Calculated properties

crystal  symmetry  system  method  remark  result
3C-SiC  F$\bar{4}$3m  $\mathrm{Co_{i}}$ center, defect conc. 1E20/cm3, q = +1, 2 unpaired e⁻, excl. free-carrier scattering  r2SCAN + T-matrix and Boltzmann transport  this method missed its lab check on dopants that give free carriers; the defect's scattering is probably a little low; leaves out scattering by the defect's spin or reorientation; may not be converged in the phonon mesh  decrease in the lattice contribution to the thermal conductivity at 300 K 59 %; defect contribution to the thermal resistivity at 300 K 2.9 m K/kW
dissociation of adsorbed Si$_3$H$_8$ into adsorbed SiH$_3$SiHSiH$_3$ and H on the Si/Ti-terminated Ti$_5$Si$_3$(0001) surface  -  -  rev-vdW-DF2  not checked against measurements; the program warned about an electronic state  ΔE of reaction with adsorbates at infinite separation -1.69 eV
single Pd adatom at an A step (with a square microfacet) of Ti(0001)  -  -  r2SCAN+rVV10  this method missed its lab check on metal adatoms  adsorption energy of the adatom attached to the step from the lower terrace, free-atom reference (negative = bound) -5.709 eV
acetic acid adsorbed on a free monolayer of MoSe2  -  associative (non-dissociative) adsorption at 0.66 nm⁻²  ωB97M-V//r2SCAN+rVV10  not checked against measurements  energy of adsorption, negative when adsorption is favorable -0.35 eV
oxygen vacancy near the SiO$_2$/GaN(1$\bar{1}$00) interface  -  3.9 Å from interface 1 in a-SiO$_2$, coordinated by 2 Si  hybrid DFT (HSE06)  one site in one model; this method missed its lab check  U_eff = E(q+1) + E(q−1) − 2E(q) at q = +1 -1.12 eV
alpha-Al$_2$O$_3$  R$\bar{3}$c  nearest-neighbor $\mathrm{C_{Al}}$–$\mathrm{V_{Al}}$ pair, charge +2, spin 2, about C1 symmetry, nucleus: O with 4 Al at 1.87 to 1.99 Å, 9.97 Å from the atom with the most spin  r2SCAN on HSE06 geometries  the ground state is unsure; in a test radical the isotropic part was over 25% off the all-electron value  isotropic hyperfine interaction with the oxygen-17 nucleus -7.62 MHz; anisotropic part b of the ¹⁷O hyperfine interaction (A∥ = a$_{iso}$ + 2b) -6.08 MHz
the gas-phase oxidative addition TaHCp2 + SiH4 → TaH2(SiH3)Cp2  -  -  ωB97M-V//ωB97X-D3(BJ)  this method missed its lab check on activation energies; one step's saddle wasn't found in DFT; strong spin-orbit coupling is left out  TS enthalpy at 298 K vs. separated reactants (triplet path, step 1 of 2) 90.8 kJ mol⁻¹
unsupported 6-cation-layer ZrO$_2$ (100) slab cleaved from the antipolar Pbca phase  -  indices w.r.t. 10.1×5.3×5.1 Å cell, O swapped for 2 F on both sides, 1× per side per 27 Å²  HSE06 on r2SCAN+rVV10 geometries  not checked against measurements; the bare film is only metastable  surface reaction energy for HF on the bare film, per O swapped for 2 F with H$_2$O eliminated (negative if downhill) -2.420 eV; ionisation potential shift relative to the clean slab (measured from the bulk valence band maximum, averaged over the two faces) 1.32 eV
indium phosphide InP  -  nearest-neighbor $\mathrm{Si_{In}}$–$\mathrm{V_{In}}$ pair, charge -2, atom: Si with 4 P at 2.23 to 2.31 Å, part of the defect  HSE06 ΔSCF on r2SCAN geometries  such values missed their lab check; one k-point can split like atoms by about 0.3 eV; the frozen core may make Si's shifts 10 to 20% too large  Si 2p core-level shift with respect to Si_In in the +1 charge state -0.95 eV
layer of H adatoms on Si-terminated Mo$_3$Si(110)  -  H coverage of 10.3 atoms/nm²  BEEF-vdW on rescaled rev-vdW-DF2 geometries  the same calculation in rev-vdW-DF2 missed its lab check on pure metals  E$_{ads}$ per H atom (reference ½ H$_2$ gas, exothermic < 0) 0.00 eV
In6 supported on trimethylsilylated α-cristobalite SiO$_2$(101) with OSiMe3 and OH surface densities of 2.4 and 2.4 nm⁻², respectively  -  most stable configuration found, no reaction with the surface  DFT (PBEsol)  the same calculation in r2SCAN+rVV10 missed its lab check; may include a change of the surface itself; includes a change of depth between the clusters  fragmentation energy into adsorbed clusters of 4 and 2 atoms 2.99 eV
gaseous GaCl2(OtBu)  -  name: (tert-butoxo)dichlorogallium  binary-encounter-Bethe (BEB) theory on G0W0 levels//ωB97X-D3(BJ)  not checked against measurements  k$_{iz}$ (Maxwellian, T$_e$ = 2 eV) 3.2e-16 m³/s; k$_{iz}$ (Maxwellian, T$_e$ = 3 eV) 3.3e-15 m³/s; k$_{iz}$ (Maxwellian, T$_e$ = 5 eV) 2.5e-14 m³/s; k$_{iz}$ (Maxwellian, T$_e$ = 10 eV) 1.4e-13 m³/s
one O atom on free-standing graphene with a four-atom hole (one C and its three neighbours) whose 6 rim atoms each carry one H  -  -  RPBE-D3(0) on r2SCAN+rVV10 geometries  r2SCAN+rVV10 missed the one such barrier measured; partly strain, at r2SCAN+rVV10's lattice constant  E(TS) − E(sheet) − E(free atom) for passage through the sheet -1.98 eV; energy at the through-sheet transition state with respect to half an O$_2$ molecule 0.91 eV; relative energy of the penetration transition state, pristine-sheet adatom reference -0.16 eV
transition state of the gas-phase ligand exchange Ni(acac)2 + SiH2I2 → Ni(acac)I + SiH2IOC(CH3)(CHC(CH3)(O))  -  triplet path; acac: acetylacetonate  ωB97X-D3(BJ)  -  imaginary frequency ν‡ (absolute value) 84 1/cm; d(O–Si) of the additional bond between the reactants 2.35 Å; Mayer bond order of the extra oxygen–silicon bond connecting the two reactant fragments 0.21; net Hirshfeld charge on the first reactant moiety 0.24 e; sum of atomic spin populations over the first reactant 1.89
atomic O on CO-precovered (8.6 nm⁻²) Ni/Si-terminated NiSi(111)  -  periodic surface cell of 1.16 square nanometres  rev-vdW-DF2  the surface itself rearranges; the layer rearranges into a higher form than its reference, and a lower one may exist  sum of net atomic Bader charges over the adsorbate -1.61 e; ΔΦ$_{ads}$ 0.06 eV; highest harmonic vibrational frequency of the adsorbate 629 1/cm
SiMe3Cl adsorbed on Si(111), with one F on each top Si atom  -  associative (non-dissociative) adsorption at 0.87 nm⁻²  r2SCAN+rVV10  an idealized termination  distortion energy of the surface on adsorption 0.01 eV; E$_{def}$(adsorbate) 0.00 eV; adsorbate-slab interaction energy, excluding deformation energies -0.28 eV; dispersion component of the adsorption energy from the nonlocal correlation functional -0.22 eV